Computed values

Zr7HfO12S4 (space group No. 4) / r2SCAN / bulk modulus K: 165 GPa
Ga2Pt2O7 (space group No. 12) / r2SCAN / crystal density: 7.28 g/cc / energy relative to competing phases: 37 meV per atom / crystal binding energy relative to isolated atoms: 4.61 eV per atom
BeF2 (space group No. 62), temperature: 300 / Boltzmann equation in PET-MAD, on a structure that the potential relaxed and DFT didn't / average phonon thermal conductivity at room temperature from Boltzmann transport with an ML potential: 11.72 W/m·K / lattice thermal conductivity along the most conductive direction at room temperature from the Boltzmann transport equation with a machine-learned potential: 23.86 W/m·K / min. principal κL (300 K, BTE, MLIP): 0.71 W/m·K / max-to-min anisotropy ratio of the phonon thermal conductivity at room temperature from BTE calculations with a machine-learned force field: 33.49 / Tr(κL)/3 of the isotope-pure crystal at room temperature from the phonon Boltzmann equation with an ML interatomic potential: 11.72 W/m·K / average phonon linewidth as a percentage of frequency at room temperature from a BTE calculation with a machine learning potential (MLP): 2.40 %
Au2Zn3 (space group Fdd2), (100) surface / r²SCAN+rVV10 / surface formation energy: 1.07 J/m^2
Sb2Se3 (space group No. 12) / HSE06 / calculated energy band gap: 0.83 eV; vs experiment: Sb2Se3 (Pnma): band gap = 1.15 eV
Rb2Pt3S4 (space group Fmmm), temperature: 300 / r2SCAN / c-axis phonon thermal conductivity κph at room temperature (Boltzmann transport equation, r²SCAN meta-GGA): 0.36 W/m·K
Li2Ba4SrGa2P4H2S2 (space group Pm) / r2SCAN / total magnetic moment per atom: 0.00 Bohr magnetons per atom
TaOBr3 (space group No. 12) / DD-RSH-CAM with spin-orbit coupling / calculated smallest vertical gap relative to the band gap Eg, both from DD-RSH-CAM: 0.02 eV
GaFe3Te2 (space group No. 194) / PBEsol / formation energy: -0.14 eV per atom
WTaSi4 (space group No. 22) / r²SCANh / calculated energy band gap: 0.00 eV
ScSi3Te6 (space group No. 146) / r²SCAN+D4 / total magnetic moment per atom: 0.00 Bohr magnetons per atom
Nb2Ca4O9 (space group No. 158) / r2SCAN / bulk modulus K: 134 GPa
PdSi4O9N2 (space group No. 2) / BSE on r²SCAN / linear dichroism at the N 1s absorption edge: 18.19 Mb / BSE core-exciton binding energy of the first N K-edge peak: 4.4 eV
FeOCl-type ZrNI, carriers: electrons / full matrix elements in PBEsol, on HSE06's bands / electron mobility calculated with full electron–phonon matrix elements: 77 cm² V⁻¹ s⁻¹
MgBi2Te4 (space group No. 166) / phonons at Γ and the response to a field (r²SCAN+rVV10) / static permittivity entered in the AMSET transport calculation: 48.5 / ħω_po: 18 meV
Zr3HfN4 (space group No. 221) / r2SCAN / Allen-Dynes logarithmic average frequency ωln calculated with the r2SCAN functional: 27.9 meV / λL (clean limit, r2SCAN): 30 nm / intrinsic coherence length ξ0 from r²SCAN: 58 nm / superconducting gap variation over the Fermi surface (r2SCAN): 46 % / electron–phonon coupling constant times mean square phonon energy in r2SCAN: 1207 meV²
LiBTe2 (space group No. 122), temperature: 300, mass of: Li, mass: 1.0 / Boltzmann equation in r²SCAN+rVV10, with Li's mass set to 1 / average lattice thermal conductivity at room temperature (BTE, r2SCAN) with the atomic mass of one element changed: 7.79 W/m·K / largest principal value of the r2SCAN BTE lattice thermal conductivity tensor at room temperature with the mass of one element artificially altered: 8.64 W/m·K / lattice thermal conductivity along the least conductive direction at room temperature (BTE, r2SCAN, one element's atomic mass modified): 7.36 W/m·K / lattice thermal conductivity anisotropy κ_max/κ_min at room temperature with one element's mass changed (BTE, r2SCAN): 1.17 / direction-averaged κL at room temperature without isotope scattering (r2SCAN phonon BTE, modified atomic mass for one element): 8.14 W/m·K / average frequency-normalised phonon broadening at room temperature from Boltzmann transport in r2SCAN with a modified mass for one element: 0.94 %
LiYF4 (space group I41/a), temperature: 300 / r2SCAN / maximum directional lattice thermal conductivity at room temperature from the Boltzmann transport equation with r2SCAN: 6.78 W/m·K / lattice contribution to the thermal conductivity at room temperature (directional average, single isotope per element, r2SCAN + BTE): 5.66 W/m·K / four-phonon scattering fraction for heat-carrying modes at room temperature from the Boltzmann transport equation with r2SCAN: 7.0 % / MFP below which phonons contribute 50% of κ_lat at room temperature (r²SCAN, BTE): 29.7 nm / lattice thermal conductivity along the a axis at room temperature from the Boltzmann transport equation with r2SCAN: 5.08 W/m·K / b-axis lattice thermal conductivity at room temperature from the Boltzmann transport equation with r2SCAN: 5.08 W/m·K; vs experiment: thermal conductivity = 7.2 W/(m K) (single crystal, in the basal plane)
VTiO4 (space group No. 109) / r²SCAN+U / calculated direct gap Eg^dir: 0.76 eV
IrY (space group No. 63) / r2SCAN / total magnetic moment per atom: 0.00 Bohr magnetons per atom
Bi10Ba8O27 (12-32) (space group No. 148) / r2SCAN (remark: perhaps lowered by a distortion) / surface formation energy: 0.43 J/m^2
MnSiN2 (space group No. 33) / r2SCAN / formation energy: -1.04 eV per atom
KSnSb (space group P63mc), temperature: 300, bands: hse06, carriers: electrons, doping: 19 / AMSET without the carriers' screening of phonons (r²SCAN's bands fitted to HSE06's, with spin-orbit coupling) / electron mobility at room temperature (AMSET): 246 cm² V⁻¹ s⁻¹ / AMSET electron mobility along the second-best axis at room temperature: 303 cm² V⁻¹ s⁻¹ / relative contribution of polar optical phonons to electron scattering in the pure crystal at room temperature: 88 % / electron POP scattering rate at room temperature (undoped crystal): 25.1 per ps / electron mobility at n = 10¹⁹ cm⁻³ and 300 K (AMSET): 167 cm² V⁻¹ s⁻¹ / electrical conductivity at an electron concentration of 10¹⁹ cm⁻³ and 300 K (AMSET): 267 S/cm
Si3B4O12 (space group C2) / r²SCAN+rVV10 / V/N: 11.4 Å^3/atom